First-principles data

Sr2RuCdO6 [C2/m] / DFT-r2SCAN / mass density 5.992 g/cm^3 / mean nearest-neighbour (NN) spacing 2.062 Å / lattice constant a 9.846 Å / lattice parameter b 5.693 Å / lattice parameter c 5.828 Å / angle between the a and c axes of the conventional cell 124.7 °
HfTa₂ [No. 187] / DFT-r2SCAN / mass density 15.52 g/cm^3 / mean nearest-neighbour (NN) spacing 2.813 Å / lattice constant a 4.870 Å / lattice parameter c 2.815 Å / mean radius of the first coordination shell around the tantalum site 3.052 Å
ordered Cs₀.₅Rb₀.₅LiTe [No. 99] / DFT-PBEsol / mass density 4.111 g/cm^3 / mean nearest-neighbour (NN) spacing 3.130 Å / lattice constant a 4.940 Å / lattice parameter c 8.068 Å / average Rb-site bond length (14 nearest neighbors) 3.915 Å
BaSrCaFeSe₆ [No. 216] / DFT-r2SCAN / mass density 4.805 g/cm^3 / mean nearest-neighbour (NN) spacing 2.694 Å / lattice constant a 10.32 Å / mean radius of the first coordination shell around the selenium site 2.413 Å
AgScSO5 [C2/c] / DFT-r2SCAN / mass density 4.212 g/cm^3 / mean nearest-neighbour (NN) spacing 1.688 Å / lattice constant a 7.188 Å / lattice parameter b 8.735 Å / lattice parameter c 7.456 Å / angle between the a and c axes of the conventional cell 116.8 °
elemental silicon [No. 206], +1.5% [001] uniaxial strain / DFT-r2SCAN / mass density 2.518 g/cm^3 / mean nearest-neighbour (NN) spacing 2.318 Å / shortest center-to-vertex distance in the Si coordination polyhedron 2.318 Å / longest Si–X distance (X = first-shell neighbor) 2.411 Å / avg. transverse strain ε_T -0.237 %; vs expt.: Si (Si-III (gamma), cubic, Ia-3): density 2.559 g/cm³ (metastable, after pressure release)
Pt₂Ni₂CuRu₃ [No. 69] / DFT-r2SCAN / mass density 13.89 g/cm^3 / mean nearest-neighbour (NN) spacing 2.599 Å / lattice constant a 7.304 Å / lattice parameter b 7.397 Å / lattice parameter c 7.742 Å / average distance between Cu and its 12 nearest neighbours 2.645 Å
Ta₃V [No. 10] / DFT-r2SCAN / mass density 14.52 g/cm^3 / mean nearest-neighbour (NN) spacing 2.770 Å / lattice constant a 2.830 Å / lattice parameter b 4.545 Å / lattice parameter c 5.360 Å / angle between the a and c axes of the conventional cell 100.0 °
CaAlLaAg [No. 99] / DFT-r2SCAN / mass density 4.923 g/cm^3 / mean nearest-neighbour (NN) spacing 3.202 Å / lattice constant a 3.685 Å / lattice parameter c 7.793 Å / average Al-site bond length (14 nearest neighbors) 3.468 Å
Co₂FePb [No. 225] / DFT-r2SCAN / mass density 11.28 g/cm^3 / mean nearest-neighbour (NN) spacing 2.631 Å / lattice constant a 6.075 Å / average Pb-site bond length (8 nearest neighbors) 2.631 Å
ordered TaCuSiAs₀.₅P₀.₅ [No. 99] / DFT-r2SCAN / mass density 9.316 g/cm^3 / mean nearest-neighbour (NN) spacing 2.498 Å / lattice constant a 3.487 Å / lattice parameter c 9.545 Å / mean radius of the first coordination shell around the tantalum site 2.750 Å
Ti₃Mo [No. 129] / DFT-r2SCAN / mass density 5.969 g/cm^3 / mean nearest-neighbour (NN) spacing 2.724 Å / lattice constant a 3.187 Å / mean radius of the first coordination shell around the titanium site 2.947 Å
Ga4B2N4AsP [Cm] / DFT-HSE06 / mass density 5.408 g/cm^3 / mean nearest-neighbour (NN) spacing 1.793 Å / lattice constant a 5.716 Å / lattice parameter b 9.321 Å / lattice parameter c 5.716 Å / angle between the a and c axes of the conventional cell 111.2 °
NbCoSi₂ [No. 129] / DFT-r2SCAN / mass density 6.338 g/cm^3 / mean nearest-neighbour (NN) spacing 2.428 Å / lattice constant a 3.581 Å / lattice parameter c 8.500 Å / average Co-site bond length (8 nearest neighbors) 2.390 Å
NaLi₂YP₂ [No. 164] / DFT-r2SCAN / mass density 2.947 g/cm^3 / mean nearest-neighbour (NN) spacing 2.597 Å / lattice constant a 4.181 Å / lattice parameter c 6.985 Å / average Y-site bond length (6 nearest neighbors) 2.929 Å
aluminium nitride [No. 194] / DFT-r2SCAN / mass density 4.045 g/cm^3 / mean nearest-neighbour (NN) spacing 2.035 Å / lattice constant a 2.833 Å / lattice parameter c 4.841 Å / shortest Al nearest-neighbor distance 2.035 Å; vs expt.: AlN (2H, P63mc): density 3.26 g/cm³